Crystal; Space group; Case; Functional; Remark; Principal ¹¹B hyperfine value (smallest in size) [MHz]; Principal ¹¹B hyperfine value (middle in size) [MHz]; Principal ¹¹B hyperfine value (largest in size) [MHz]; Core-polarization part of the isotropic ¹¹B hyperfine coupling [MHz]
h-BN; P63/mmc; C on N's site next to a vacancy of N, at the measured lattice, charge +1, spin 1/2, about Cs symmetry, nucleus: B with 2 N at 1.43 to 1.44 Å and 1 C at 1.54 Å, 1.54 Å from the atom with the most spin; hybrid DFT (HSE06); in a test radical the isotropic part was over 25% off the all-electron value; -16.2; -16.9; -21.7; -0.18
wurtzite GaN; P63mc; B on Ga's site next to Be on Ga's site, charge 0, spin 1/2, about Cs symmetry, nucleus: B with 4 N at 1.60 to 1.67 Å, part of the defect, 1.6 Å from the atom with the most spin; hybrid DFT (HSE06); in a test radical the isotropic part was over 25% off the all-electron value; -16.7; -24.2; -25.3; 2.23
w-AlN; -; boron-oxygen pair (B_Al–O_N), charge 0, spin 1/2, about Cs symmetry, nucleus: B with 3 N at 1.59 to 1.60 Å and 1 Al at 2.46 Å, part of the defect and with the most spin; hybrid DFT (HSE06); in a test radical the isotropic part was over 25% off the all-electron value; 77.2; 77.3; 179; -45.4
α-quartz SiO2; -; boron-sulfur pair (B_Si–S_O), charge 0, spin 1/2, about C1 symmetry, nucleus: B with 3 O at 1.37 Å, part of the defect, 2.52 Å from the atom with the most spin; hybrid DFT (HSE06); in a test radical the isotropic part was over 25% off the all-electron value; 0.68; -1.35; -2.13; 0.23